First-principles data

At the r2SCAN+rVV10 level, Mn5Ge3 in P63/mcm shows a magnetic-moment-induced volume change ΔV/V of 16.64 % and a ΣM of 3.28 %.
According to r²SCAN, lanthanum dysprosium oxide (LaDyO3) in Pnma (remark: 4f levels left out) has a calculated electronic band gap of 4.94 eV.
According to r²SCAN, CoHg8As7P8 in P1 has a calculated electronic band gap of 0.55 eV.
At the r²SCAN level, benitoite-type BaSnSi3O9 shows a bulk modulus K of 119 GPa.
According to r²SCAN, a (110) slab of Ag8BiMg16Ga7Te32 in I-42m has a surface energy of 0.30 J/m².
According to r2SCAN+rVV10, the (01-15) surface of Sc3AsTe2 in R-3m has a workfunction of 2.99 eV.
According to PET-OMat, Fe3Ir5 in Cmmm (temperature: 1600) has a maximum minus minimum axial CTE (300–1600 K, uMLIP MD) of 2.6 ppm/°C.
According to r²SCAN, Sc7ZrN8 in Fm-3m has a total magnetic moment per atom of 0.00 μB/atom.